Calculated properties

At the HSE06 level, interstitial H near the β-Ga2O3(-201)/a-SiO2 interface (1.6 Å deep in the amorphous SiO2 measured from interface #2, number of bonds: 1 to O for charge +1 e, 1 to Ga for charge -1 e) (remark: one site in one model; a metastable level; the H stays a proton, with its electrons on the stack's own atoms; this method missed its lab check; includes rebonding) shows a vertical level above valence band of β-Ga2O3 (charge 0 to -1) of 4.81 eV, a reorganisation energy released in charge state -1 after vertical charge transition from 0 of 2.88 eV, a vertical level above valence band of β-Ga2O3 (charge -1 to 0) of 0.62 eV, a reorganisation energy released in charge state 0 after vertical charge transition from -1 of 1.31 eV and a mass-weighted structural difference between the equilibrium geometries in charge states 0 and -1 of 11.2 amu^½ Å.